Computed values

[r2SCAN] Ho2Fe3Si5 (P4/mnc, tetragonal): stiffness coefficient c11 = 315 GPa, stiffness coefficient c12 = 55.3 GPa, stiffness coefficient c13 = 74.4 GPa, stiffness coefficient c33 = 220 GPa, stiffness coefficient c44 = 112 GPa, stiffness coefficient c66 = 109 GPa